{"formula": "trigonal Bi2PrLi3(0001) surface", "sg": "P-3m1", "case": "a half layer of Li termination above Li and Bi", "xc": "r2SCAN meta-GGA", "tensile surface stress τ averaged over in-plane directions [N/m]": 0.0}
{"formula": "Heusler InZrNi2(111) surface", "case": "a half layer of In termination above Ni", "xc": "r2SCAN meta-GGA", "tensile surface stress τ averaged over in-plane directions [N/m]": 2.2}